Calculated properties

crystal	space group	case	method	result
hexagonal Ti2AlN	P63/mmc, no. 194	vanadium hopping between interstitial positions	optB86b-vdW on r²SCAN geometries	magnetic moment of the vanadium atom in the minimum-energy configuration 0 Bohr magnetons
cubic Ni3Si	Pm-3m, no. 221	vanadium hopping between interstitial positions	optB86b-vdW on r²SCAN geometries	magnetic moment of the vanadium atom in the minimum-energy configuration 0 Bohr magnetons
WN	Pm-3m	interstitial V	RPBE on r²SCAN geometries	local magnetic moment on V 0.51 Bohr magnetons
cubic NbC	Fm-3m, no. 225	vanadium substituting for Nb	RPBE on r²SCAN geometries	local magnetic moment on V 0 Bohr magnetons